Computed values

According to PBE+D3(BJ), a 2D sheet of ordered In₀.₅Ga₀.₅Te has a calculated bandgap of 1.33 eV.

According to hybrid DFT (HSE06), germanium oxide (GeO₂) (I4₁/amd) has a calculated bandgap of 4.30 eV. Experimentally, GeO2 (rutile, P42/mnm) has a band gap of 4.6 eV.